We ran DFT-LDA on Ca₆AsP₂I₃ in C2/m (remark: doubtful: it includes the strain energy of another functional's geometry) and found that its Ca₂PI–Ca₂AsI mixing energy (R3̄m endmembers as reference) is 0.467 meV per atom.